Computed values

Q: What does DFT-PBEsol give for a neutral interstitial Xe atom (Xeᵢ) in LaRu₄P₁₂ (Im-3, no. 204) (34-atom cell)?
A: The N(E) within ~0.4 eV of E_F is 0.151 states/eV per atom.

Q: What does DFT-PBE give for a neutral Ti-on-Mo antisite in TiMoN2 (P63/mmc) (32-atom cell)?
A: The N(E) within ~0.4 eV of E_F is 0.555 states/eV per atom.

Q: What does WC give for Nb₂CN (P-3m1, no. 164) (under +2% of biaxial strain in the (0001) plane)?
A: The N(E) within ~0.4 eV of E_F is 0.423 states/eV per atom.

Task: estimate the DFT-r2SCAN result for a neutral Sb vacancy (V_Sb) (site 3 of 4) in Ga₃Al₂AsSb₄ (Cm, no. 8) (30-atom cell) (remark: doubtful).
Answer: N(E) within ~0.4 eV of E_F 0.125 states/eV per atom

Task: estimate the DFT (LDA) result for a Ni-on-Co substitution (Ni_Co) (6-fold site) in pentlandite nonacobalt octasulfide (1 in 18).
Answer: N(E) within ~0.4 eV of E_F 0.449 states/eV per atom

Task: estimate the r²SCAN+SOC result for a neutral Ta vacancy (V_Ta) in TaSTe (I-4m2, no. 119) (24-atom cell).
Answer: N(E) within ~0.4 eV of E_F 0.465 states/eV per atom

Task: estimate the DFT-r2SCAN result for an As-on-Sn substitution (As_Sn) (site 1 of 3) in Au₂CuSn₃ (P-3m1, no. 164) (1 in 18).
Answer: N(E) within ~0.4 eV of E_F 0.328 states/eV per atom

Q: What does r²SCAN+rVV10 give for a neutral As vacancy (V_As) in Pb₂Pd₃As (R-3m, no. 166) (24-atom cell)?
A: The N(E) within ~0.4 eV of E_F is 0.433 states/eV per atom.

Q: What does DFT-r2SCAN give for Ge₂PbC₃ (P3m1, no. 156)?
A: The N(E) within ~0.4 eV of E_F is 0.150 states/eV per atom.

Task: estimate the RPBE result for W₂MoGe₂Si₄ (Imm2, no. 44).
Answer: N(E) within ~0.4 eV of E_F 0.173 states/eV per atom

Q: What does DFT-PBE give for ordered Hf₀.₅Zr₀.₅C (R-3m, no. 166) (under +1% of biaxial strain in the (0001) plane ({111} on the underlying cubic axes))?
A: The N(E) within ~0.4 eV of E_F is 0.157 states/eV per atom.

Q: What does optB88-vdW give for Ta₂TiC₃ (C2/m, no. 12)?
A: The N(E) within ~0.4 eV of E_F is 0.302 states/eV per atom.

Task: estimate the DFT-PBE result for Si substituting for Ga (next to 4 Li, 1 Pd and 3 Pt) in Li4PtPdGa2 (R3m) (1 in 8).
Answer: N(E) within ~0.4 eV of E_F 0.322 states/eV per atom

Task: estimate the DFT-PBEsol result for a S-on-Ge substitution (S_Ge) in ordered Si₀.₅Ge₀.₂₅Sn₀.₂₅ (P3m1, no. 156) (1 in 9).
Answer: N(E) within ~0.4 eV of E_F 0.172 states/eV per atom

Task: estimate the DFT-r2SCAN result for a neutral Pt-on-Fe antisite defect (Pt_Fe) in FePt₂Ni (P4/mmm, no. 123) (32-atom cell).
Answer: N(E) within ~0.4 eV of E_F 0.639 states/eV per atom, spin polarisation of the electronic states near the Fermi level -47.42 %, total spin magnetic moment of the cell 36.89 μB and largest single-site spin moment (m_max) 3.451 μB

Task: estimate the DFT-r2SCAN result for TiRuIr₂O₈ (Pmmm, no. 47).
Answer: N(E) within ~0.4 eV of E_F 0.475 states/eV per atom

Q: What does DFT-PBEsol give for a H-on-N substitution (H_N) in Mn₂Co₂N (Cmmm, no. 65) (1 in 5)?
A: The N(E) within ~0.4 eV of E_F is 0.849 states/eV per atom, the spin polarisation of the electronic states near the Fermi level is 18.37 %, the total spin magnetic moment of the cell is 34.27 μB and the largest single-site spin moment (m_max) is 2.156 μB.

Task: estimate the DFT-PBE result for Si substituting for As (4-fold site) in YCuAs2 (P4/nmm) (1 in 16).
Answer: N(E) within ~0.4 eV of E_F 0.291 states/eV per atom

Q: What does PBE+D3(BJ) give for a neutral S vacancy (V_S) (site 1 of 4) in TaMoS₄ (P-3m1, no. 164) (36-atom cell) (remark: doubtful)?
A: The N(E) within ~0.4 eV of E_F is 0.287 states/eV per atom.

Task: estimate the AM05 result for Sn₂Si₃C₄Ge (Cm, no. 8) (remark: doubtful).
Answer: N(E) within ~0.4 eV of E_F 0.168 states/eV per atom

Q: What does DFT-r2SCAN give for Hf₂VN₃ (P-3m1, no. 164)?
A: The N(E) within ~0.4 eV of E_F is 0.450 states/eV per atom.

Task: estimate the LAK result for As substituting for C (3-fold site) in NbSiC2 (R3m) (1 in 14).
Answer: N(E) within ~0.4 eV of E_F 0.313 states/eV per atom

Task: estimate the LDA+SOC result for a Sb-on-Te substitution (Sb_Te) in HfZrSe₂Te₂ (P2/m, no. 10) (25% Sb).
Answer: N(E) within ~0.4 eV of E_F 0.346 states/eV per atom

Q: What does DFT (LDA) give for antiperovskite La3InN (Pm-3m)?
A: The N(E) within ~0.4 eV of E_F is 0.581 states/eV per atom.

Task: estimate the AM05 result for a Ti-on-Zr substitution (Ti_Zr) in C15 ZrV₂ (12.5% Ti) (remark: doubtful).
Answer: N(E) within ~0.4 eV of E_F 1.726 states/eV per atom

Q: What does AM05 give for Cr3Si-type Nb₃Sb?
A: The N(E) within ~0.4 eV of E_F is 0.725 states/eV per atom.

Task: estimate the DFT (LDA) result for rock-salt ZrN (Fm-3m).
Answer: N(E) within ~0.4 eV of E_F 0.305 states/eV per atom

Q: What does RPBE give for Nb₃CN₂ (P-6m2, no. 187)?
A: The N(E) within ~0.4 eV of E_F is 0.390 states/eV per atom.

Task: estimate the DFT-r2SCAN result for a B-on-C substitution (B_C) in Nb₂C (niobium hemicarbide) (P-3m1, no. 164) (under -1% of biaxial strain in the (0001) plane, 1 in 9).
Answer: N(E) within ~0.4 eV of E_F 0.427 states/eV per atom

Q: What does GFN1-xTB (tight binding) give for a Cl-on-S substitution (Cl_S) (next to 3 Zr) in ZrWS₂Se₂ (P3m1, no. 156) (12.5% Cl) (remark: doubtful: it relaxed to a cell whose proportions differ from the given one's by over 8%)?
A: The N(E) within ~0.4 eV of E_F is 0.395 states/eV per atom.

Q: What does DFT (LDA) give for a P-on-Ge substitution (P_Ge) in ordered Sn₀.₈₇₅Ge₀.₁₂₅ (P-43m, no. 215) (1 in 4)?
A: The N(E) within ~0.4 eV of E_F is 0.127 states/eV per atom.

Q: What does DFT-PBEsol give for Fe substituting for Ni in TiNiSi2 (Pmmm) (1 in 8)?
A: The N(E) within ~0.4 eV of E_F is 0.550 states/eV per atom.